[HISS] missing O atom near the interface of amorphous Al2O3 with amorphous In3GaZn2O8, within a-Al2O3, 2.1 Å beyond interface 2, first shell of 2 Al (remark: one site in one model; one charge is only metastable; not converged with the cell's size; a lower structure may be missing; the same calculation in HSE06 missed its lab check): transition level above valence band of amorphous In3GaZn2O8 (+2/+1) = 4.71 eV, transition level above valence band of amorphous In3GaZn2O8 (+2/0) = 3.89 eV
[r2SCAN meta-GGA] nitrogen-on-oxygen substitutional defect in amorphous indium-gallium-zinc oxide (In:Ga:Zn molar ratio of 10:1:1), at the oxygen site with four indium nearest neighbours at 2.09, 2.15, 2.26 and 2.42 Å prior to defect formation (remark: a learned potential made the glass; not checked against measurements, and a related check on crystals missed; the RPA puts such levels lower in energy; one site in one model; includes a lasting rearrangement of the glass): transition level below conduction band (+1/-1) = 0.39 eV
[B2GP-PLYP-D3(BJ)//ωB97X-D3(BJ)] gaseous RhF3, name: rhodium trifluoride (remark: not checked against measurements; a ground state's spin is unsure): adiabatic ionization energy = 11.42 eV, adiabatic electron affinity = 3.53 eV
[r2SCAN meta-GGA] amorphous In-Ga-Zn oxide (In:Ga:Zn = 1:1:2), In atom (bonded to 5 O; 3.32 Å from the defect) at an O vacancy (charge +2; the missing O was bonded to 1 In and 3 Zn; nearest metals Zn at 2.0 Å, Zn at 2.0 Å, Zn at 2.3 Å, In at 2.4 Å and In at 3.3 Å) (remark: such values missed their lab check, which had only other elements; a learned potential made the glass; includes a lasting rearrangement of the glass; the sign means little, as η is near 1): quadrupole coupling C_Q of ¹¹⁵In = -182 MHz, field-gradient asymmetry η = 0.94
[r2SCAN+rVV10] parallel bilayer of trigonal prismatic MoSe2 with metal over metal and anion over anion, under 1 GPa of vertical compressive stress, atomic planes lettered upward, capitals mark anions (remark: not checked against measurements): energy (enthalpy) relative to AbA BcB stacking = 106.75 meV per unit cell, interlayer spacing between the facing atomic planes = 3.714 Å
[PBEsol (partly with r2SCAN force constants) + T-matrix and Boltzmann transport] ZnInGaO4 (R3m), Be on Ga's site, ordered model, charge -1, no free-carrier scattering, 1e20 defects/cm³, averaged over directions (remark: the same calculation in r2SCAN missed its lab check on dopants that give free carriers; the defect's scattering is probably a little low; the real, disordered material conducts heat much less well): lattice thermal conductivity at 200 K = 32.0 W/(m K), lattice thermal conductivity at 400 K = 14.3 W/(m K), lattice thermal conductivity at 600 K = 9.24 W/(m K)
[r2SCAN meta-GGA] Mo3Si (Pm-3n), free-standing 0.43 nm thick (110) film, 5 atomic layers, both faces Si-terminated, 300 K, current along [1-10] (remark: not checked against measurements): ballistic conductance per width = 4.33 G₀/nm, ballistic conductance per cross-sectional area = 0.776 ×10¹⁵ S/m², ratio to the bulk's ballistic conductance per area = 0.994, ratio to the bulk's conductivity (at the same constant relaxation time) = 0.702
[r2SCAN meta-GGA] cubic Al (Fm-3m), H-H pair (interstitial H), supercell of 108 sites, d(H–H) = 4.00 Å, no host neighbors in common, CN(H–Al) = 4 each (remark: not checked against measurements): binding energy (positive if they attract) = 0.006 eV
[r2SCAN meta-GGA] interfacial Mg in the Cu(111)/Al2O3(0001) coincidence interface (alpha polymorph of Al2O3, Al-terminated), ground-state solute site, one solute per 0.72 nm² of interface, lattice-matched at 13:4 surface cells with a 13.9° twist, Al2O3 strained by -4.2% and -4.2% (remark: an idealized interface, with no sites tried inside the Al2O3): shortest Mg-O distance from the solute = 1.95 Å, shortest Mg-Cu distance from the solute = 2.37 Å, shortest Mg-Al distance from the solute = 2.67 Å, Bader charge of the Mg solute = 1.67 e, Voronoi volume of the Mg solute = 12.1 Å³
[optB88-vdW//rev-vdW-DF2] reaction BCl* + H* → HCl* + B* on Mo(321) (remark: the same calculation in rev-vdW-DF2 missed its lab check; only an estimate, as no saddle converged): activation barrier from the separately adsorbed reactants = 2.96 eV
[scalar-relativistic r2SCAN] an isolated pair of neutral Sc and Pb atoms, lowest electronic state found, classical scattering by the repulsive part of the potential, Sc striking Pb at rest, by laboratory energy (remark: not checked against measurements): nuclear stopping cross section (at 122 eV) = 178 eV Å², nuclear stopping cross section (at 365 eV) = 324 eV Å², nuclear stopping cross section (at 1217 eV) = 580 eV Å², nuclear stopping cross section (at 3651 eV) = 915 eV Å²
[r2SCAN+rVV10] amorphous CaMgSi2O6, reaction Mg-O + H2O → Mg-OH + H-O of one molecule with one Mg-O bond, lowest found in a search over such bonds (remark: barely checked against measurements; a learned potential made the glass; probably about 0.2 eV too low, to judge by coupled cluster on molecules; the search is unsure in glasses with a metal; the molecule may have easier ways to react; the attacked bond doesn't fully break; includes a lasting rearrangement of the glass): transition-state energy (relative to the free gas and the empty glass) = -0.96 eV
[transition-state theory on r2SCAN+rVV10] a single Ir adatom on Ir(111) with Zn in a quarter of its top layer (remark: not checked against measurements; the added element's arrangement is assumed): rate per path of hopping in the easiest direction (25 °C) = 1.8 s⁻¹, rate per path of hopping in the easiest direction (100 °C) = 500 s⁻¹, rate per path of hopping in the easiest direction (250 °C) = 290000 s⁻¹, rate per path of hopping in the easiest direction (400 °C) = 9.9e+06 s⁻¹
[PBEsol + Boltzmann transport with a constant relaxation time] orthorhombic intermetallic ScNiSn (Pnma), r2SCAN-optimized geometry with lattice parameters b < a < c (remark: the same calculation in r2SCAN missed its lab check on Hall coefficients for a constant mean free path; so anisotropic that a polycrystal's value can lie far from the mean): ordinary weak-field Hall coefficient at 295 K (negative if electron-like) (field along a) = 7.21 ×10⁻¹⁰ m³/C, ordinary weak-field Hall coefficient at 295 K (negative if electron-like) (field along b) = 0.814 ×10⁻¹⁰ m³/C, ordinary weak-field Hall coefficient at 295 K (negative if electron-like) (field along c) = 2.43 ×10⁻¹⁰ m³/C, ordinary weak-field Hall coefficient at 295 K (negative if electron-like) (averaged over directions) = 3.49 ×10⁻¹⁰ m³/C
[r2SCAN+rVV10] a regular Ga-O bond near the interface of amorphous HfO2 on amorphous InGa3Zn2O8, 1.6 Å into the amorphous InGa3Zn2O8 from interface 2, total charge 0, reaction: Ga-O + H2O → Ga-OH + H-O (remark: one path at one site in one model; not checked against measurements): energy of the initial state relative to the neutral site alone and H2O in the gas = -0.72 eV, energy of the transition state relative to the neutral site alone and H2O in the gas = 1.56 eV, energy of the final state relative to the neutral site alone and H2O in the gas = -0.58 eV
[B2GP-PLYP-D3(BJ)//ωB97X-D3(BJ)] gas-phase dissociative ionization e⁻ + ZnHEt → ZnH + C2H5⁺ + 2 e⁻ (remark: not checked against measurements): thermochemical threshold energy at 0 K = 10.90 eV
[HSE06 at r2SCAN's lattice] low quartz (SiO2), N_O–Na_i center, charge +1, C1 symmetry, local vibrational mode: the highest of 2, an asymmetric Si-N-Si stretch, in a phonon gap (remark: its lab check passed, but had no case like this): harmonic wavenumber = 1031 cm-1
[ωB97X-D3(BJ)] transition state for gas-phase ligand exchange between SiBr4 and SiH2Cl2 to give SiBr3Cl and SiH2BrCl, along the singlet reaction coordinate: Si-Br distance (forming bond) = 2.42 Å, Si-Br Mayer bond order (forming bond) = 0.69
[HSE06 (partly with r2SCAN force constants) + T-matrix and Boltzmann transport] alpha-Al2O3 (R-3c), vacancy on O's site, charge +2, no free-carrier scattering, averaged over directions (remark: the same calculation in r2SCAN missed its lab check on dopants that give free carriers; the defect's scattering is probably a little low; a lower structure may have been missed; this charge state may not be the stable one): lattice thermal conductivity at 300 K (1e17 defects/cm³) = 37.3 W/(m K), lattice thermal conductivity at 300 K (1e18 defects/cm³) = 37.2 W/(m K), lattice thermal conductivity at 300 K (1e19 defects/cm³) = 36.5 W/(m K), lattice thermal conductivity at 300 K (1e20 defects/cm³) = 31.1 W/(m K), lattice thermal conductivity at 300 K (1e21 defects/cm³) = 17.0 W/(m K)
[r2SCAN meta-GGA] substitutional nitrogen impurity (N_O) in an amorphous oxide of Ga and Zn in the atomic ratio 1:1, original O-site coordination: 1 Ga + 2 Zn at 1.80, 1.85 and 1.96 Å, respectively (remark: a learned potential made the glass; not checked against measurements, and a related check on crystals missed; one site in one model): transition level above valence band (+1/-1) = 0.84 eV
[ωB97M(2)//PBE0-D3(BJ)] the gas-phase reaction La(NCO)3 → La(NCO)2 + NCO (remark: not checked against measurements): bond dissociation enthalpy at 298 K = 505.7 kJ/mol
[a collision-limit estimate on ωB97M(2)//PBE0-D3(BJ)] gas-phase reaction SiHCl3 → SiCl3 + H (remark: not checked against measurements): log10 of an upper bound on the high-pressure rate constant in s⁻¹ (200 °C) = -25.9, log10 of an upper bound on the high-pressure rate constant in s⁻¹ (300 °C) = -18.5, log10 of an upper bound on the high-pressure rate constant in s⁻¹ (400 °C) = -13.2
[HSE06 hybrid DFT] zinc-blende GaP (F-43m), Na on Ga's site: lowest stable charge = -2 e
[DFT-LDA] P42/nmc-phase ZrO2 whose cation sites are 6.25% Gd and whose O sites are 1.56% vacant, the vacancies compensating the dopant, epitaxially strained to the (111) plane of the polar phase at -2% biaxial strain, in its own lowest-energy orientation, single Zr30Gd2O63 SQS (remark: not checked against measurements): mean optical permittivity = 5.53
[r2SCAN+rVV10] otherwise H-covered Si(001)-2×1, band of the antisymmetric deformation of SiH3 bonded to Ge (2 modes per cell) at the reacting site after the step SiH3CH3(g) → SiH3* + CH3* (at the two atoms of one dimer (bare Ge and bare Ge)), 2.4 nm² cell (remark: the product may have lower forms): harmonic wavenumber (intensity-weighted mean) = 939 cm-1, harmonic wavenumber with D in place of H = 673 cm-1
[rev-vdW-DF2] reaction Co(EtCp)* → Co* + (EtCp)* on Co(0001) (remark: this method missed its lab check; the saddle has no imaginary mode on a rigid slab): activation barrier from the adsorbed reactant = 0.64 eV
[r2SCAN+rVV10//rev-vdW-DF2] PF2 adsorbed on Ru(0001) (remark: the same calculation in rev-vdW-DF2 missed its lab check): formation energy (against HF(g), PH3(g) and H2(g)) = -3.18 eV
[r2SCAN with semicore states] amorphous 2:2:1 indium-gallium-zinc oxide, Zn atom (bonded to 4 O at 1.89 to 2.12 Å), sample 2, generated by quenching, no defect introduced (remark: such values missed their lab check; a learned potential made the glass; the sign means little, as η is near 1): quadrupole coupling C_Q of ⁶⁷Zn = -20.8 MHz
[HSE06-D3(BJ) on r2SCAN+rVV10 geometries] monolayer HfS2 on a polar monolayer of α-In2Se3-type Ga2S3, 1×1 on 1×1 cells, the polar layer strained to fit, as the polar layer's dipole switches from away from HfS2 to toward it (remark: not checked against measurements): change in energy = 0.67 meV/Å², change in the electrostatic potential step (vacuum above minus below) = 3.238 V
[DFT (PBEsol)] zinc blende AlN with Ca on 16.7% of the cation sites and Ti on 16.7% of the cation sites, stress-free, one quasi-random Al32Ca8Ti8N48 cell (remark: not checked against measurements): energy relative to the wurtzite phase = 72.6 meV per formula unit
[r2SCAN-D4/SMD//B3LYP-D4] the aqueous cleavage of the Si-Ge bond of Si(GeH3)(OH)2-GeH3 (a cluster model of SiGe) by HO2⁻ (keeping its O-O bond), 3 further explicit waters, etchant at 1 mol/L, associative path (remark: this method missed its lab check): Gibbs energy of the reactant complex relative to the separated reactants (25 °C) = -24.7 kJ/mol, Gibbs energy of the first transition state relative to the separated reactants (Si-O forms, 25 °C) = 14.6 kJ/mol, Gibbs energy of the first intermediate relative to the separated reactants (adduct, 25 °C) = -17.3 kJ/mol, Gibbs energy of the second transition state relative to the separated reactants (Si-Ge breaks, 25 °C) = -5.9 kJ/mol, Gibbs energy of the second intermediate relative to the separated reactants (with the bond broken and a new group on the center, 25 °C) = -26.4 kJ/mol, Gibbs energy of the third transition state relative to the separated reactants (H transfer, 25 °C) = -21.3 kJ/mol
[ωB97M-V//ωB97X-D3(BJ)] gas-phase fragmentation of the HfOF⁻ anion to HfO⁻ and atomic fluorine (remark: not checked against measurements): dissociation energy at 0 K = 7.10 eV